a WS2 multilayer made of 4 monolayers ordered AbA, BaB, AcA, CaC from bottom to top (stacking sequence read from the bottom up, capital letters denote anions) was studied in LDA (remark: not checked against measurements), where its lattice constant (fixed at the monolayer value) equals 3.131 Å, its electrostatic potential offset between vacuum plateaus (top minus bottom) equals -78.6 mV and its OOP 2D polarization (positive when pointing up) equals -0.696 pC/m.
An O atom (bonded to 1 In and 3 Zn; 2.85 Å from the defect) at an O vacancy holding one H (charge -1; as H on metal; the missing O was bonded to 2 In and 1 Ga; nearest metals Ga at 1.5 Å, In at 1.7 Å, In at 2.3 Å, Ga at 3.8 Å and In at 3.9 Å) in amorphous indium gallium zinc oxide with an atomic ratio of In:Ga:Zn = 2:1:1 was studied in HSE06 on r²SCAN geometries (remark: such values missed their lab check; a learned potential made the glass; metals trap two of the electrons, and in HSE06 such forms are almost never as stable as charge +1), where its ¹⁷O quadrupolar coupling constant C_Q equals 3.62 MHz.
Within r²SCAN + spin-orbit coupling, TiAs (P63/mmc) (r2SCAN structure) is found to have a vF (Fermi-surface average) of 3.22 ×10⁵ m/s.
Within r²SCAN-D4//ωB97X-D3(BJ), the gas-phase dissociative electron attachment e⁻ + NbI4 → NbI3⁻ + I (remark: not checked against measurements) is found to have a 0 K thermochemical threshold energy of 0.45 eV.
Within harmonic transition-state theory on RPBE//rev-vdW-DF2, breakdown of Ti(NH3)Br4 already adsorbed on N/Ti-terminated TiN(100) into TiBr4* and NH3* (remark: only an estimate, as no saddle converged) is found to have a log10(kf/s⁻¹) at 200 °C of 9.4, a log10(kf/s⁻¹) at 300 °C of 10.3 and a log10(kf/s⁻¹) at 400 °C of 11.0.
Within PBEsol, vacancies created by randomly removing Rh atoms in AlRh (Pm-3m) (concentration 12% on the rhodium sublattice, 6.1 per 100 sites overall) is found to have a typical spacing from one rhodium atom to the closest other rhodium atom of 2.93 Å, a typical nearest-neighbor distance from Rh to Al of 2.54 Å and a typical spacing from one aluminum atom to the closest other aluminum atom of 2.87 Å.
The reaction O-[C3H9Si]* + SiH2(NEt2)2 → O-SiH2(NEt2)* + [C3H9Si]NEt2 (SiH2(NEt2)2 = bis(diethylamino)silane) at a full inhibitor layer of (dimethylamino)trimethylsilane (bound by SiMe3(NMe2) + H* → SiC3H9* + C2H7N; 2.8 per nm²) on amorphous SiO2 surface with an OH density of 4.1 nm⁻² (A = 1.45 nm², P = 10 Pa) was studied in transition-state theory on rev-vdW-DF2//r²SCAN+rVV10 (remark: not checked against measurements; a higher saddle may lie on the way; an unconfirmed saddle; one patch of a glass that a learned potential made; the slab has a lower form; with estimated vibrations), where its log10[k(250 °C)/s⁻¹] for the adsorbed precursor state reacting equals -9.5.
Cr on In's site in bixbyite In2O3 (Ia-3) (C2-symmetric In site, charge +1, 2 unpaired electrons, no free-carrier scattering) was studied in PBEsol (partly with r²SCAN force constants) + T-matrix and Boltzmann transport (remark: the same calculation in r2SCAN missed its lab check on dopants that give free carriers; the defect's scattering is probably a little low; leaves out scattering by the defect's spin or reorientation), where its lattice thermal conductivity κL (300 K, 1e17 defects/cm³) equals 12.8 W/mK, its lattice component of the thermal conductivity at 300 K with 1 × 10¹⁸ defects per cm³ equals 12.8 W/mK, its lattice thermal conductivity at 300 K for a defect concentration of 1 × 10¹⁹ cm⁻³ equals 12.7 W/mK, its lattice thermal conductivity at 300 K for a defect concentration of 1 × 10²⁰ cm⁻³ equals 11.9 W/mK and its phonon heat conductivity for 1 × 10²¹ defects per cubic centimeter at 300 K equals 8.79 W/mK.
Within transition-state theory on RPBE, a W monomer on Al(111) (remark: the same calculation in r2SCAN+rVV10 missed its lab check on barriers; functionals disagree on its spin; the prefactor is assumed, and may be tenfold off) is found to have an adatom hop rate per path along the easy diffusion direction at 25 °C of 2.5e+09 s⁻¹, an adatom hop rate per path along the easy diffusion direction at 100 °C of 1.5e+10 s⁻¹, an adatom hop rate per path along the easy diffusion direction at 250 °C of 1.3e+11 s⁻¹ and an adatom hop rate per path along the easy diffusion direction at 400 °C of 4.4e+11 s⁻¹.
Within optB88-vdW//rev-vdW-DF2, the surface reaction Si2_ads → 2 Si_ads at the Al/Sc-terminated (111) surface of Al3Sc (remark: not checked against measurements) is found to have a ΔrE for separately adsorbed species of -0.65 eV.
Within LC-ωPBE-D3(BJ)/SMD//B3LYP-D4, the oxidation of the Al–Sb bond in the AlSb cluster model Al(OH)2(H2O)-SbH2 by H2O2 in aqueous solution (reactants plus 3 explicit H2O, etchant conc. 1 M, multistep oxidative route) (remark: this method missed its lab check; includes the metal's uptake of water; the metal may hold too few waters) is found to have a ΔG(separated reactants → reactant complex) at 25 °C of -2.0 kJ/mol, a free energy of the Al–O bond-forming transition state TS1 relative to the isolated reactants at 25 °C of 13.5 kJ/mol, a G_rel of the 1st intermediate (intact bond, new metal-bound group other than H2O, T = 25 °C, referenced to separated reactants) of 11.7 kJ/mol, a G(TS2, 3 H transfers) − G(separated reactants) at 25 °C of 32.0 kJ/mol, a ΔG(separated reactants → Int2) at 25 °C, with the bond still intact and a new ligand other than water on the metal of 0.4 kJ/mol and a Gibbs energy of the third transition state relative to the separated reactants (Sb-O forms, Al-Sb breaks, O-O breaks and H transfer, 25 °C) of 63.8 kJ/mol.
Within rev-vdW-DF2, N2H4 adsorbed on the Mo(321) surface is found to have a shortest N–Mo bond length between adsorbate and surface of 2.28 Å, a d_max(N-H) within the adsorbate of 1.04 Å and a N–N bond distance in the adsorbate of 1.47 Å.
the aqueous conversion of [Bi(C6H5N3)(OH)(H2O)6]²⁺ (distorted dodecahedral, singlet, ligand bound by 1 ring N, protonated at ring N) to [Bi(C6H4N3)(H2O)7]²⁺ (dodecahedral, singlet, ligand bound by 1 ring N) (balanced by liquid water; ligand, in any protonation state: benzotriazole) was studied in PBE0-D3(BJ)/SMD//B3LYP-D4 with no outer waters (remark: not checked against measurements), where its ΔG° at 25 °C equals 2.7 kJ/mol.
Within LAK on r²SCAN geometries, an O atom (bonded to 3 In and 1 Zn; 3.47 Å from the defect) at an O vacancy (charge +2; the missing O was bonded to 3 In and 1 Zn; nearest metals Zn at 2.1 Å, In at 2.2 Å, In at 2.5 Å, In at 2.7 Å and Zn at 3.4 Å) in amorphous InZnO_x (In/Zn = 1/1) (remark: such values missed their lab check; a learned potential made the glass) is found to have a ¹⁷O quadrupolar coupling constant C_Q of 2.13 MHz.
HF-mediated Si–O bond hydrolysis in SiF3–OSi(OH)3 (SiO2 cluster model) in water (explicit solvation by 3 further H2O, 1 mol dm⁻³ etchant, by an associative mechanism) was studied in PBE0-D3(BJ)/SMD//B3LYP-D4 (remark: this method missed its lab check; in ωB97M-V/SMD it lies below a neighboring minimum, so is no barrier from that side), where its G(TS2, 2 H transfers) − G(separated reactants) at 25 °C equals 12.9 kJ/mol and its ΔG‡ for H transfer via TS3 measured from the separated reactants at 25 °C equals 30.3 kJ/mol.
Within r²SCAN, polar orthorhombic Hf0.5Zr0.5O2 whose cation sites are 12.5% Gd and 6.25% Ce, with 3.12% of the O sites vacant to compensate (stress-free, Hf13Zr13Gd4Ce2O62 SQS supercell, one configuration) (remark: the polar phase is strongly distorted; a more distorted form of the stress-free polar phase is lower; linear only in small fields) is found to have an average clamped static dielectric constant of 35.1, a static dielectric constant along the long a axis at fixed strain of 24.5, a strain-clamped static dielectric constant εbb of 32.2 and an εc at fixed strain (static, polar axis) of 48.7.
An O atom (neighbours Ga at 1.85 Å (which has 3 O), Zn at 2.04 Å (5 O), Zn at 2.06 Å (4 O), Zn at 2.09 Å (4 O); 2.77 Å from the defect) at an O vacancy (charge +1; the missing O was bonded to 2 In and 1 Ga; nearest metals Ga at 1.9 Å, In at 1.9 Å, In at 2.5 Å, Zn at 3.2 Å and In at 3.5 Å) in low-density a-InGaZnO4 model with ρ = 5.53 g·cm⁻³ was studied in HSE06 on r²SCAN geometries (remark: a learned potential made the glass; this form is never the stable one in HSE06), where its atomic s spin population ρs in the PAW sphere equals 0.006 electrons and its l = 1 projected spin population in the atom's PAW augmentation sphere equals 0.064 electrons.
gaseous MoCp2Cl2⁻ (doublet, in loosely held pieces, anion of: dichlorobis(cyclopentadienyl)molybdenum) was studied in ωB97X-D3(BJ), where its shortest d(Mo–C) equals 2.261 Å and its shortest d(Mo–Cl) equals 2.440 Å.
Within PBEsol, wurtzite Al0.75Sc0.25N with 12.5% Be on the cation sublattice compensated by V_N on 4.17% of N sites (fully relaxed, single Al30Sc12Be6N46 SQS, single domain) (remark: not checked against measurements) is found to have an e31 piezoelectric coefficient of -0.62 C m⁻², an e15 piezoelectric coefficient of -0.17 C m⁻² and an e31,f of -2.20 C m⁻².
Within RPBE, C at the Σ13 (320)[001] symmetric tilt grain boundary in fcc Cu (one solute atom per 0.69 nm²) (remark: only its sign in r2SCAN was checked against measurements) is found to have a change in ideal work of separation per segregant atom, Rice-Wang thermodynamic model, segregant at its most favourable site on either fracture surface (negative if embrittling) of -0.01 eV.
Within r²SCAN+rVV10, the tetragonal polymorph of Hf0.5Zr0.5O2 (P42/nmc) with 12.5% of its cation sites taken by Ga and 12.5% by Ta (stress-free, Hf12Zr12Ga4Ta4O64 SQS supercell, one configuration) is found to have a Bader charge of Ga (average) of 2.01 e, a Bader charge of Hf (average) of 2.73 e, a Bader charge of Zr (average) of 2.69 e, a Bader charge of Ta (average) of 3.03 e and a Bader charge of O (average) of -1.33 e.
Within a collision-limit estimate on r²SCAN-D4//PBE0-D3(BJ), the gas-phase reaction Ti(nPr)4 → Ti(nPr)3 + nPr (remark: not checked against measurements) is found to have a log10 of an upper bound on the high-pressure rate constant in s⁻¹ at 200 °C of -7.6, a log10 of an upper bound on the high-pressure rate constant in s⁻¹ at 300 °C of -2.8 and a log10 of an upper bound on the high-pressure rate constant in s⁻¹ at 400 °C of 0.6.
planar-constrained hexagonal h-Al0.75Sc0.25N with 8.33% of the cations replaced by La (lattice-matched in plane to wurtzite (0001), biaxially strained by 0%, one SQS supercell (Al32Sc12La4N48)) was studied in r²SCAN+rVV10, where its Bader charge of Al (average) equals 2.50 e, its Bader charge of La (average) equals 1.73 e, its Bader charge of Sc (average) equals 1.86 e and its Bader charge of N (average) equals -2.28 e.
Within PBEsol on rescaled r²SCAN geometries, H migration by the interstitial mechanism in WC (P-6m2) (remark: not checked against measurements) is found to have an Em (3D diffusion, without ZPE) of 1.40 eV and a 3D diffusion barrier with r2SCAN zero-point correction of 1.42 eV.